Computed values

With GGA-PBEsol, we obtain for the band of the O-H stretch of OH bonded to Si (one mode per cell) at the reacting site after the step O-H* + HfCp2Cl2 → O-Hf(C5H5)2Cl* + HCl on SiO₂(101) (α-cristobalite, 4.9 single silanols/nm²) (in-plane cell area of 1.6 nm²) (remark: such values missed their lab check in r2SCAN+rVV10; the product may have lower forms) a harmonic frequency ω of 3708 1/cm.